Simulation summary

Q: What does r²SCAN ΔSCF give for a Zn atom (neighbours O at 1.91, 1.97, 1.98, 2.16 and 2.47 Å; nearest metal In at 2.99 Å) in amorphous InGaZnO4 (cooled at 270 K/ps) (defect-free, quenched sample 1) (remark: not checked against measurements; a learned potential made the glass)?
A: The EB(Zn 2p) − ⟨EB(Zn 2p, defect-free film)⟩ is 0.31 eV.